First-principles data

| compound | symmetry | system | measured | theory | result |
|---|---|---|---|---|---|
| Bi(C2O4)F | #12 | - | - | r2SCAN, of the electrons alone, at long wavelengths | refractive index 1.780; optical birefringence 0.490 |
| NaSbB2O6 | R-3 | temperature: 300 | - | Boltzmann equation in PET-MAD, on a structure that the potential relaxed and DFT didn't | coherence fraction κC/κL at 300 K (MLIP, BTE) 2 %; fractional four-phonon scattering rate Γ4/Γ_tot of heat-carrying phonons at 300 K from the Boltzmann transport equation (BTE) using an ML interatomic potential 10 %; phonon MFP at 50% of cumulative κL at 300 K from the Boltzmann transport equation with an MLIP 44.8 nm |
| WO3 | #46 | - | WO3 (P21/c): band gap 2.68 eV (bulk) | HSE06 | calculated E_gap 3.00 eV |
| HfZrTc2 | Fm-3m | - | - | r2SCAN with the coupling to phonons | r2SCAN Sommerfeld coefficient 10.30 mJ/(mol K²) |
| LiC2O2 | #12 | - | - | r2SCAN | volume 11.0 Å^3/atom |
| LaCo4B4 | #86 | - | - | r2SCAN, Reuss's bound at 300 K | BR (300 K, r2SCAN) 206.3 GPa |
| CsI2Br | #62 | - | - | a learned potential, harmonic, on a structure that the potential relaxed and DFT didn't | frequency of the softest zone-centre optic mode with a machine-learning interatomic potential (negative when imaginary) 28 cm⁻¹; MLIP highest zone-center phonon frequency without the non-analytical correction 169 cm⁻¹; lowest cell-doubling zone-boundary phonon frequency (MLIP, imaginary modes shown as negative) 17 cm⁻¹; MLIP minimum phonon frequency ω_min (negative if imaginary, otherwise 0) 0 cm⁻¹; upper limit of the phonon spectrum predicted by an ML potential 184 cm⁻¹; ⟨ωph⟩ (ML potential) 71 cm⁻¹ |
| Cs2IrBr6 | #225 | - | - | HSE06 | calculated E_gap 1.10 eV |
| PtSnS | P213 | - | PtSnS (orthorhombic): density 10.06 g/cm³ (X-ray density) | r2SCAN+rVV10 | ρ 9.93 g/cm^3; decomposition energy (negative if stable) -115 meV/atom; cohesive energy 4.90 eV/atom |
| RhIrO4 | #13 | - | - | r2SCAN | flat-surface absorptance averaged over the solar spectrum 62 %; T_vis (daylight, 200 nm thick film) 0.0 % |
| ordered Rb0.5Na0.5AlTe2 | #97 | - | - | r2SCAN+rVV10 | volume 31.4 Å^3/atom |
| Cs2SeCl6 | #225 | - | - | r2SCAN+rVV10 with independent particles and HSE06's gap | high-frequency dielectric constant ε∞ in the independent-particle approximation 4.24; Abbe no. 10.9; difference in optical absorption threshold between polarizations 0.00 eV; absorption coefficient at 589 nm 0.00 per μm |
| Zr4Ga3Ge | #25 | - | - | r2SCAN | ρ 7.03 g/cm^3; decomposition energy (negative if stable) -1 meV/atom; DOS at the Fermi level 0.48 per eV per atom |
| Ra2SrI6 | #71 | - | - | DD-r2SCANH with spin-orbit coupling | calculated E_gap 5.48 eV |
| LaBN2 | #174 | - | - | r2SCAN | magnetization M 0.00 μB/atom |
| Mg2Ti2C | P-3m1 | - | - | r2SCAN | volume 16.7 Å^3/atom |